Computed values

compound; experimental value; theory; calculated bandgap energy [eV]
rock-salt NbC; band gap = 0 eV (NaCl type, a metal, no gap); HISS; 0.00